α-cristobalite SiO2(101) with 4.9 single silanols per nm², Sn atom (bonded to 4 F, and to 2 O of the surface) of intact adsorbed SnF4, coverage 0.61 per nm²
functional: HSE06 ΔSCF on r2SCAN+rVV10 geometries
remark: its lab check passed, but had no case like this; its calibration, in a metal, may not carry over
core-level Sn 3d5/2 binding energy (from the vacuum level of the adsorbate-free surface, calibrated to one measured line): 494.14 eV